- β-Si3N4 (space group P63/m), Zn on Si's site, charge 0, spin 1, about Cs symmetry, nucleus: N with 2 Si at 1.73 Å and 1 Zn at 1.99 Å, 3.05 Å from the atom with the most spin: HSE06 nitrogen-14 hyperfine interaction tensor eigenvalue closest to zero -5.22 MHz, ¹⁴N HFC principal value A_ii (second largest in magnitude) -5.60 MHz, largest-magnitude principal value of the ¹⁴N hyperfine tensor 45.6 MHz, part of the ¹⁴N hyperfine constant a_iso due to core-electron spin polarization -16.9 MHz